compound & space group & system & method & minimum optical phonon frequency ω$_{min}$ at the Γ point (imaginary modes negative) [cm-1] \\
\hline
ThRh2Si2 & I4/mmm & -1.2% biaxial strain in the (100) plane & r2SCAN & 115.9 \\
Pb2ScTaO6 & P4/mmm & on the lattice of Ba2ScTaO6 & SevenNet-0 (machine-learned potential) & -195.4 \\
trigonal In$_{2}$NP & #156 & - & PBE & 60.73 \\
CdAl2Se4 & Fd-3m & - & PBE & 71.50 \\
gray As & R-3m & - & PBE+D4 & 165.1 \\
tetragonal VZn$_{2}$Al & #123 & ε$_{biax}$ = -3% in the (100) plane, all other strains zero & LDA & 187.9 \\
GdRuNiSi2 & I-4m2 & - & SevenNet-l3i5 (machine-learned potential) & 101.6 \\
tetradymite-type Sb$_{2}$SeTe$_{2}$ & #166 & strained +2.25% in shear between [11$\bar{2}$0] and [0001] & PBE+D3(BJ) & 46.92 \\
tetragonal Ga$_{4}$P$_{2}$AsSb & #111 & - & PBE & 71.28 \\
orthorhombic InGaSeTe & #69 & - & MACE-MPA-0 (machine-learned potential) & -41.84 \\
tetragonal MgMnO$_{3}$ & #140 & - & PBEsol & -262.1 \\
tetragonal Ce$_{2}$SnSiO$_{8}$ & #119 & -1% (110) biaxial strain & PBE & 80.93 \\